DFT results

Ca3AsBr3 [Pm-3m], on the lattice of Ca3AsCl3 | PET-MAD-S 1.6 (machine-learned potential) | shear modulus (Hill average): 30.87 GPa | Young's modulus (Hill average): 77.25 GPa | elastic constant C11: 127.2 GPa | elastic constant C12: 13.96 GPa | elastic constant C44: 20.07 GPa | Poisson's ratio (Hill average): 0.251
Cs3KAg2Sb2 [Pm] | DFT-PBE | shear modulus (Hill average): 5.47 GPa | Young's modulus (Hill average): 14.49 GPa | Poisson's ratio (Hill average): 0.325 | longitudinal speed of sound in a polycrystal: 2.178 km/s | transverse speed of sound in a polycrystal: 1.109 km/s
w-BN [P63mc] | DFT (LDA) | shear modulus (Hill average): 405.8 GPa | Young's modulus (Hill average): 912.9 GPa | energy relative to the P-6m2 structure: -45.95 meV/atom; vs measured: BN (cubic, F-43m): shear modulus 409 GPa; BN (hexagonal, P63/mmc): Young's modulus 85.495 GPa (ceramic, 298 K, hot-pressed, parallel to pressing)
rock-salt InN [Fm-3m] | DFT-PBE | shear modulus (Hill average): 92.66 GPa | Young's modulus (Hill average): 231.6 GPa | elastic constant C11: 244.6 GPa | elastic constant C12: 108.8 GPa | elastic constant C44: 114.1 GPa | Poisson's ratio (Hill average): 0.249
face-centered cubic Cu | GFN1-xTB (tight binding) | shear modulus (Hill average): 20.18 GPa | Young's modulus (Hill average): 55.37 GPa | elastic constant C11: 88.49 GPa | elastic constant C12: 64.01 GPa | elastic constant C44: 28.20 GPa | Poisson's ratio (Hill average): 0.372; vs measured: shear modulus 46 GPa (99.90% pure), Young's modulus 129.8 GPa (isotropic), C11 168 GPa (fcc, single crystal), C12 119.9 GPa (fcc, single crystal, 298 K, adiabatic), C44 75.4 GPa (fcc), Poisson's ratio 0.34 (fcc, 298 K)
CsLuScCAs [P42mc] | PET-OMat-S (machine-learned potential) | shear modulus (Hill average): 11.57 GPa | Young's modulus (Hill average): 30.32 GPa | highest zone-centre vibration of the computed cell: 438.5 cm⁻¹ | energy relative to the P4mm order: 1.130 meV/atom | Poisson's ratio (Hill average): 0.310
PbSnZr2O6 [R3m] | SevenNet-0 (machine-learned potential) | shear modulus (Hill average): 40.71 GPa | Young's modulus (Hill average): 107.8 GPa | elastic constant C11: 194.0 GPa | elastic constant C12: 93.13 GPa | elastic constant C13: 59.87 GPa | elastic constant C33: 133.7 GPa
TiCoNi2Al4 [Pm] | PET-OMat-S (machine-learned potential) | shear modulus (Hill average): 34.96 GPa | Young's modulus (Hill average): 94.55 GPa | Poisson's ratio (Hill average): 0.352 | longitudinal speed of sound in a polycrystal: 5.619 km/s | transverse speed of sound in a polycrystal: 2.684 km/s | elastic Debye temperature: 371.1 K
MgLiBi [F-43m] | SevenNet-0 (machine-learned potential) | shear modulus (Hill average): 6.31 GPa | Young's modulus (Hill average): 17.78 GPa | elastic constant C11: 37.69 GPa | elastic constant C12: 29.99 GPa | elastic constant C44: 8.78 GPa | Poisson's ratio (Hill average): 0.409
MgZnSSe [R3m] | RPBE | shear modulus (Hill average): 20.19 GPa | Young's modulus (Hill average): 53.91 GPa | elastic constant C11: 90.12 GPa | elastic constant C12: 41.20 GPa | elastic constant C13: 34.03 GPa
In2CO [R3m] | SevenNet-l3i5 (machine-learned potential) | shear modulus (Hill average): 43.16 GPa | Young's modulus (Hill average): 113.0 GPa | elastic constant C11: 185.5 GPa | elastic constant C12: 86.93 GPa | elastic constant C13: 52.27 GPa | elastic constant C33: 147.4 GPa
Cd2MgSSe2 [I-4m2] | SevenNet-l3i5 (machine-learned potential) | shear modulus (Hill average): 16.60 GPa | Young's modulus (Hill average): 44.62 GPa | elastic constant C11: 74.84 GPa | elastic constant C12: 27.88 GPa | elastic constant C13: 40.79 GPa | elastic constant C33: 60.02 GPa
beta-Ge3N4 [P63/m] | PET-MAD-S 1.6 (machine-learned potential) | shear modulus (Hill average): 81.23 GPa | Young's modulus (Hill average): 213.4 GPa | elastic constant C11: 294.0 GPa | elastic constant C12: 160.0 GPa | elastic constant C13: 99.78 GPa | elastic constant C33: 415.6 GPa; vs measured: Ge3N4 (γ, spinel, Fd-3m): shear modulus 141 GPa (nanoindentation)
WCo3PtPd3 [P-4m2] | MACE-MPA-0 (machine-learned potential) | shear modulus (Hill average): 83.36 GPa | Young's modulus (Hill average): 220.1 GPa | elastic constant C11: 270.6 GPa | elastic constant C12: 190.2 GPa | elastic constant C13: 151.1 GPa | elastic constant C33: 309.2 GPa
Ru2CoPtSi8 [P4mm] | MACE-MPA-0 (machine-learned potential) | shear modulus (Hill average): 32.26 GPa | Young's modulus (Hill average): 90.87 GPa | elastic constant C11: 185.9 GPa | elastic constant C12: 140.3 GPa | elastic constant C13: 162.0 GPa | elastic constant C33: 216.2 GPa
Mn2SiWO7 [Cm] | PET-OMat-S (machine-learned potential) | shear modulus (Hill average): 40.13 GPa | Young's modulus (Hill average): 105.7 GPa | Poisson's ratio (Hill average): 0.317 | longitudinal speed of sound in a polycrystal: 5.547 km/s | transverse speed of sound in a polycrystal: 2.870 km/s | elastic Debye temperature: 402.3 K